First-principles data

r²SCAN run on Sr2PdPt (Fm-3m) finished: L* value = 81, a* = 0.00, b* value = 8, CIELAB chroma = 8
r²SCAN+rVV10 run on tetragonal KMnAs (P4/nmm) finished: bulk elastic modulus = 33 GPa
r²SCAN+rVV10 run on monoclinic Na3AlTe3 (P21/c) finished: formation energy per atom = -0.96 eV per atom
r²SCAN+rVV10 run on orthorhombic CsTl2Bi (Pmmn) finished: ρλ along the worst axis = 526 ×10⁻¹⁶ Ω m²
r²SCAN run on VPd5Pt2 (Pbam) finished: Js = 0.069 T, spin polarization at the Fermi level = 33 %
r²SCAN run on tetragonal SrNbNiAs2 (I-4m2) finished: absorption cross section per unit volume of a small sphere in water from 400 to 700 nm = 13 μm²/μm³, absorption cross section per unit volume of a small sphere in water from 700 to 1350 nm = 4.8 μm²/μm³
HSE run on rhombohedral GaC3NH12 (R3m) finished: calculated direct gap Eg^dir = 6.97 eV, calculated fundamental gap including spin–orbit effects = 6.87 eV
r²SCAN run on hexagonal CaTa3S6 (P63/mcm) finished: mean Bader basin volume V_Bader of Ca = 14.1 Å^3, mean Bader basin volume V_Bader of Ta = 13.1 Å^3, mean Bader basin volume V_Bader of S = 25.6 Å^3
r²SCAN+U run on MnFe3Cr2(PO4)6 (P1) finished: elastic constant C24 = -10.7 GPa, elastic constant C25 = -1.4 GPa, elastic constant C26 = -26.2 GPa, elastic constant C34 = -10.8 GPa, elastic constant C35 = -9.3 GPa, elastic constant C36 = -17.8 GPa
r²SCAN run on orthorhombic ErP5O14 finished: energy separation ΔE to the next valence band = 0.00 eV
r²SCAN+rVV10 run on monoclinic Ba2Ag2S3 (C2/m) finished: energy separation ΔE to the next valence band = 0.05 eV
r²SCAN run on monoclinic CoSnAs (P21/c) finished: bare Drude plasma energy = 3.22 eV, minimum principal-axis bare plasma energy ħω_p,min = 2.40 eV, lowest bulk plasmon energy = 17.47 eV, solar absorptivity of the opaque material = 44 %, T_lum (film thickness 10 nm) = 18 %, spectral width of the hyperbolic regime = 0.00 eV
r²SCAN run on Ba2IrPtZn6 (Fm-3m) finished: density of states at the Fermi energy including spin-orbit interaction = 0.23 per eV per atom
r²SCAN run on Y4NSeS2 (P2/m) finished: minimum yttrium–nitrogen bond distance d_min = 2.47 angstrom, minimum yttrium–sulfur bond distance d_min = 2.67 angstrom, minimum yttrium–selenium bond distance d_min = 2.81 angstrom
r²SCAN run on tetragonal Pt5AlP (P4/mmm) finished: formation energy per atom = -0.66 eV per atom
r²SCAN run on YAg3Al2 (Cmmm) finished: mean Bader basin volume V_Bader of Y = 17.0 Å^3, mean Bader basin volume V_Bader of Ag = 22.7 Å^3, mean Bader basin volume V_Bader of Al = 14.4 Å^3